Calculated properties

Crystal  Symmetry  System  Method  Remark  Result
orthorhombic K2AuAgO4  Amm2  (010) surface, film thickness 10.7 Å  vdW-DF3-opt2  -  ionization energy 4.13 eV
Sr2Pt4Si3  I-4m2  -  PET-OMAD-S (machine-learned potential)  -  volume 19.0 Å³ per atom
monoclinic HfPtS3Se  Pm  2D sheet, 2 monolayers  r2SCAN+D3(BJ)  -  electron effective mass 0.41 electron masses
rhombohedral CaHf4S8  R-3m  Mo-for-Hf substitution (Mo_{Hf}) (site 1 of 2), sublattice concentration 1/8  DFT-r2SCAN  doubtful  density of states within about 0.4 eV of the Fermi level 0.261 states/eV per atom; net spin moment of the cell 1.903 μB; largest spin moment on one atom 1.722 μB
Sc7Hf2  P-31m  neutral H interstitial, 27-atom cell  HSE03  -  density of states within about 0.4 eV of the Fermi level 1.203 states/eV per atom
tetragonal Ti4VN4  I4/m  Mo-for-vanadium substitution (Mo_{V}), sublattice concentration 1/4  DFT-HSE06  doubtful: it includes the strain energy of another functional's geometry  substitution energy 0.87 eV
rock-salt ScSe  Fm-3m  (110) surface, 21.0 Å film  DFT-r2SCAN  -  work function 3.04 eV
tetragonal ZrTa2C3  I4/mmm  -  DFT (LDA)  -  calculated band gap 0.00 eV
tetragonal Fe3PtNi4  I4/mmm  neutral Fe-site vacancy (V_{Fe}) (next to 4 Fe and 8 Ni), 32-atom supercell  DFT-r2SCAN  -  density of states within about 0.4 eV of the Fermi level 0.555 states/eV per atom; spin polarisation near the Fermi level -49.05 %; net spin moment of the cell 47.14 μB; largest spin moment on one atom 3.264 μB
orthorhombic Ti3Ni  Cmcm  (001) surface, film thickness 8.2 Å  DFT-PBEsol  -  surface energy 2.12 J/m²
hexagonal iron diboride (FeB2)  P6_3/mmc  -  PBEsol+SOC  -  density of states within about 0.2 eV of the Fermi level 0.454 states/eV per atom
Al2GeO5  Cmcm  -  MACE-MPA-0 (machine-learned potential)  -  shear modulus (Hill average) 96.20 GPa; Young's modulus (Hill average) 246.1 GPa; Poisson's ratio (Hill average) 0.279; longitudinal speed of sound in a polycrystal 8.631 km/s; transverse speed of sound in a polycrystal 4.777 km/s; elastic Debye temperature 731.3 K